Simulation summary

T-phase (P42/nmc) ZrO2 (101) film with 6 layers of metal ions and vacuum on both sides, indexed on a 3.6 × 3.6 × 5.2 Å cell, bare, doped with 1 Y for Zr and 1 interstitial H per 45 Å² cell, dopants in the second cation layer by r2SCAN+rVV10 (remark: not checked against measurements) → solution energy (taking up bixbyite Y2O3 and H2O and giving off monoclinic ZrO2) -0.143 eV per Y, change on doping in the vacuum-level step (face near the dopants minus far face) 0.31 eV